DFT results

Compound; Space group; Case; experiment; Functional; Remark; Calculated electronic band gap [eV]
Pt5S3Se6Te; P3m1, #156; biaxially strained by +2.25% in the (0001) plane; -; HSE06+D3(BJ); -; 0.00
C5H5NO3; Pnma, #62; -; -; rev-vdW-DF2; -; 3.89
Sr2RuFeSe6; C2/m, #12; -; -; HSE12; not the ground state; 0.00
Hf4MgN2Te; P-6m2, #187; -; -; DFT-r2SCAN; -; 0.00
U2Nb; I4/mmm, #139; -; -; DFT-HSE06; -; 0.00
chalcopyrite AgInS2; I-42d; -; band gap = 1.9 eV (chalcopyrite); revTPSS; -; 0.51
Al6AsP5; Cm; +2% uniaxial strain along [001]; -; HSE06@PBE; -; 2.15
PtCo3Al; Imm2; on the lattice of PtCu3Al; -; HISS; -; 0.00
InGa3Al4N2Sb6; Cm, #8; -; -; optB88-vdW; -; 0.00
Y2Si2S7; C2/m, #12; -; -; DFT-r2SCAN; -; 1.87
Pb2HgZnS4; R3m, #160; -; -; EV93; -; 1.35
ZrTeS2; Pm; +2% biaxial strain in the (001) plane; -; HSE06+D3(BJ); -; 0.83